r2SCAN+rVV10 predicts that a (101) slab of SnCs₂Cl₄ (I4/mmm) has a surface energy of 0.17 J/m².
r²SCAN predicts that a (101) slab of LaO₂ (I4/mmm) has a surface energy of 0.08 J/m².
r²SCAN predicts that a (011̄4) slab of Sc₃La₃Sb₅Te (P3m1) has a surface energy of 0.54 J/m².
r²SCAN predicts that a (103) slab of ZnTiSb₂ (I4̄2d) (remark: may be polar) has a surface energy of 0.28 J/m².